1. Zn3Si in Pmmm: PBEsol compression modulus 90 GPa
2. Sn2GeSi5 in Cmm2: GFN1-xTB (tight binding) compression modulus 71 GPa
3. Zn2SeTe in P3m1: Stillinger-Weber (force field) compression modulus 74 GPa
4. GaMo4C2As in P-6m2: PET-OMAD-S (machine-learned potential) compression modulus 192 GPa
5. TlAgK2I4 in P2/m: PBEsol compression modulus 14 GPa
6. Pt6TiAl in P4/mmm: SevenNet-0 (machine-learned potential) compression modulus 215 GPa
7. SnGeTe3 in P-31m: rVV10 compression modulus 30 GPa
8. HfPSe in Immm: PET-OMat-S (machine-learned potential) compression modulus 105 GPa
9. BaSr2Cd2O5 in C2/m: MACE-MPA-0+D3(BJ) (machine-learned potential) (remark: doubtful: the cell is unstable against strain in DFT) compression modulus 94 GPa
10. W4TaN5 in P-6m2: MACE-MPA-0 (machine-learned potential) compression modulus 441 GPa
11. PdZrP in P-62m: PET-OMat-S (machine-learned potential) compression modulus 154 GPa
12. AlIn2YN4 in Cmmm: PBEsol compression modulus 188 GPa
13. CuRh2Hf in Fm-3m: HSE06 compression modulus 196 GPa
14. Mo8W2NbTa in P-1: PBEsol compression modulus 273 GPa
15. Rh3Ru in Pmmm: PET-MAD-S 1.6 (machine-learned potential) compression modulus 253 GPa
16. Cu2InPd3 in P-3m1: MACE-MPA-0 (machine-learned potential) compression modulus 121 GPa
17. CaSr3Sb8 in Cm: PBEsol compression modulus 37 GPa
18. KNaZn2Bi2 in P4mm: PET-MAD-S 1.6 (machine-learned potential) compression modulus 17 GPa
19. Cu2AgPt in P4mm: MACE-MPA-0 (machine-learned potential) compression modulus 135 GPa
20. CaCuAs in P63/mmc: PBEsol compression modulus 71 GPa
21. AlNi2Mo in P4/mmm: PBEsol compression modulus 215 GPa
22. GaCuLu in P63/mmc: PET-OMAD-S (machine-learned potential) compression modulus 84 GPa
23. PdFeP in P4/nmm: PBEsol compression modulus 207 GPa
24. Pb2GeSi7 in R3m: PET-OMAD-S (machine-learned potential) compression modulus 65 GPa